formula	symmetry	functional	remark	result
MoCoAl2	P4/mmm	optB88-vdW	not the ground state; doubtful	formation energy -0.21 eV/atom
Ti2N2O	I4/mmm	DFT (r2SCAN)	-	lowest optical phonon at the zone centre (negative if imaginary) 207.5 cm⁻¹; mean lattice thermal conductivity at 300 K 25.41 W/(m K); lattice thermal conductivity across the c axis at 300 K 26.81 W/(m K); lattice thermal conductivity along the c axis at 300 K 22.60 W/(m K); mean lattice thermal conductivity at 300 K with a single isotope of each element 25.59 W/(m K)
RhCu2In	Cmmm	DFT (PBEsol)	-	computed band gap 0.00 eV
HfTi2Ru3	P4/mmm	PET-OMAD-S (machine-learned potential)	-	formation energy -0.73 eV/atom